Computed values

optB88-vdW//rev-vdW-DF2 predicts that the reaction hfac* → CHC(CF3)O* + CF3CO* on Ir(100) (hfac: hexafluoroacetylacetonate) (remark: the same calculation in rev-vdW-DF2 missed its lab check) has a forward activation barrier from the adsorbed reactant of 0.59 eV. HSE06 on r²SCAN geometries gives an O atom (bonded to 3 Ga at 1.81 to 2.05 Å) in amorphous-phase Ga$_{2}$O$_{3}$ (pristine, quenched model 7) (remark: such values missed their lab check; a learned potential made the glass) a ¹⁷O quadrupolar coupling constant C_Q of 4.90 MHz. ωB97M-V//ωB97X-D3(BJ) gives the gas-phase dissociation Se(NH2)(NEt2)⁻ → Se(NEt2)⁻ + NH2 (remark: not checked against measurements; the ion is at best metastable) a dissociation energy (T = 0 K) of 0.58 eV. PBE0-D3(BJ)/SMD//B3LYP-D4 predicts that bond-breaking attack by aqueous HF, with H$_{3}$PO$_{4}$ present, on the Si–O bond of the low-k SiOCH model cluster Si(OSiH$_{3}$)(CH$_{3}$)$_{2}$–OSiH$_{3}$ (direct reaction with 1 molar preassociated etchant, no adduct formed, 3 added explicit waters, not the lowest path identified) (remark: this method missed its lab check) has an activation free energy at 25 °C (largest rise from the reactants or any earlier minimum) of 91.1 kJ/mol. r²SCAN molecular dynamics predicts that the recoil ejection of F from the surface of fluorinated anatase TiO2(101), with 5.2 terminal F and 5.2 bridging F per nm² (kick along the outward normal to the F atom, which has 1 F-Ti bond to the surface and is outermost, 1.16 nm² cell at 0 K, one trajectory after a recoil of 6.392 eV) has a strongest attractive force pulling the fluorine atom back towards the surface of 4.19 eV/Å, a height of the F atom above its initial position when the force peaks of 0.45 angstrom, an angle between the flight direction and the surface normal as the F comes clear of 12 °, a parallel kinetic energy E$_{∥}$ of F on clearing the surface of 0.03 eV, a lattice kinetic energy as the departing F atom clears the slab of 0.52 eV and a largest slab-atom displacement at the moment the ejected F comes clear of 0.37 angstrom. r²SCAN ΔSCF on HSE06 geometries predicts that a C atom (bonded to 1 C at 1.65 Å and 3 Si at 1.91 to 1.94 Å; 1.3 Å from the defect's centre; 1.3 Å into the 4H-SiC from the interface at the Si face (0001) of 4H-SiC) at a regular C-C bond with added O (charge 0; 0.5 Å into the 4H-SiC from the interface at the Si face (0001) of 4H-SiC) in a stack of SiO2 on the polar faces of 4H-SiC (model 4) (remark: atoms' shifts narrowly missed their lab check; one small model of the interface; a bond of the stack has broken; the named bond stays whole, and another breaks) has a defect-induced shift in the C 1s binding energy of the same atom of -0.06 eV. rev-vdW-DF2 predicts that atomic Cl on the Ta(110) surface (1.6 Cl atoms/nm², most stable site) has a maximum relaxation distance of any host atom of 0.09 angstrom and a host deformation energy of 0.10 eV. HSE06 on r²SCAN geometries gives a Zn atom (bonded to 3 O; to 4 O without the defect; 1.94 Å from the defect) at an O vacancy (charge 0; the missing O was bonded to 1 In and 3 Zn; nearest metals In at 1.4 Å, Zn at 1.9 Å, Zn at 2.0 Å, Zn at 2.2 Å and Zn at 3.2 Å) in amorphous indium gallium zinc oxide with an atomic ratio of In:Ga:Zn = 2:1:3 (remark: such values missed their lab check; a learned potential made the glass) a ⁶⁷Zn C_Q of -16.0 MHz. DD-RSH-CAM gives an interstitial Mo atom ($\mathrm{Mo_{i}}$) in clausthalite (lead(II) selenide) (remark: a lower state may be missing; spin-orbit coupling matters here, and is left out; less sure for a partly filled d or f shell; this method missed its lab check) a (3+/2+) defect level above the top of the valence band of 0.33 eV and a (3+/2+) defect level below the bottom of the conduction band of 0.21 eV. HISS gives Al on Ge's site in alpha-quartz GeO2 (space group P3121) (net spin 2 μB at charge +1 and 1 μB at charge 0, in a metastable form at charge +1) (remark: such values missed their lab check) a reorganization energy in charge state +1, from the optimized geometry of charge state 0 of 1.34 eV and a reorganization energy in charge state 0, from the optimized geometry of charge state +1 of 1.58 eV. r²SCAN+rVV10 predicts that the band of the rock of CH3 bonded to C (mixed with the O-C stretch of CH bonded to two C and O; the 2nd highest in wavenumber of 4 such; one mode per cell) at the reacting site after the step AlMe2(OiPr) → AlMe(OiPr)* + Me* on bare Ru(0001) (1.0 nm² cell) (remark: not checked against measurements; the product may have lower forms) has an integrated IR absorption intensity per cell, polarised along the surface normal of 9.7 km/mol. DFT-r2SCAN predicts that a Ga atom (bonded to 4 O; 3.18 Å from the defect) at interstitial H (charge -1; as H on metal; nearest metals Ga at 1.6 Å, Zn at 1.8 Å, Ga at 2.9 Å, Ga at 3.2 Å and Zn at 3.2 Å) in amorphous Ga-Zn oxide (Ga:Zn = 2:1) (remark: not checked against measurements; a learned potential made the glass; usually not the lowest form at this charge; without the cell's charged background, about 0.2 eV higher per unit of positive charge; with the core hole its sign may differ) has an initial-state Ga 1s core-level binding energy shift relative to the Ga average in the defect-free film of -0.42 eV and a Ga 1s binding energy shift without final-state effects, relative to the same atom in the absence of the defect of -0.29 eV. DD-r²SCAN predicts that a H–Sc defect pair ($\mathrm{H_{i}}$–$\mathrm{Sc_{Al}}$) in aluminum nitride (spin-polarized, total moment 0 μB at charge state +1 and 1 μB at charge state 0, not the lowest-energy structure but a metastable one at charge state 0) (remark: one charge is never the lowest (negative U); such values missed their lab check) has a vertical photoluminescence energy for electron capture at charge +1 of 0.37 eV, an E$_{abs}$ for electron photoemission to the conduction band from q = 0 (vertical) of 2.55 eV, a photon energy of vertical emission on hole capture at charge 0, if radiative of 4.10 eV and a vertical excitation energy from the VBM to the defect level, initial charge state +1 of 6.28 eV. LAK on r²SCAN geometries predicts that a Zn atom (bonded to 4 O; 3.09 Å from the defect) at an O vacancy holding one H (charge -1; as H on metal; the missing O was bonded to 2 Ga and 2 Zn; nearest metals Ga at 1.8 Å, Zn at 2.2 Å, Ga at 2.4 Å, Zn at 3.3 Å and Ga at 3.6 Å) in amorphous indium gallium zinc oxide with an atomic ratio of In:Ga:Zn = 1:3:2 (remark: such values missed their lab check; a learned potential made the glass; metals trap two of the electrons, and in HSE06 such forms are almost never as stable as charge +1) has a ⁶⁷Zn C_Q of 22.6 MHz. DFT-HSE06 predicts that an O vacancy with 2 N in place of 2 O beside it near the interface of amorphous Al2O3 on amorphous InGaZnO4 (0.4 Å into the amorphous Al2O3 from interface 2) (remark: one site in one model; involves a charge at which two N have bonded as N2 or its anion) has a total spin magnetic moment (q = +6) of 0.00 μ_B. HSE06 ΔSCF predicts that an O atom (bonded to 3 Al at 1.76 to 1.84 Å; 4.5 Å from the defect's centre; 2.4 Å into the amorphous Al2O3 from the interface) at an O vacancy (charge +2; 4.3 Å into the amorphous Al2O3 from the interface) in a stack of Al$_{2}$O$_{3}$-covered Si(001) (remark: atoms' shifts narrowly missed their lab check; one small model of the interface; includes a wider rearrangement of the stack; an unsure alignment) has a ΔBE(O 1s) vs. the interior mean of defect-free amorphous Al$_{2}$O$_{3}$ of 0.59 eV.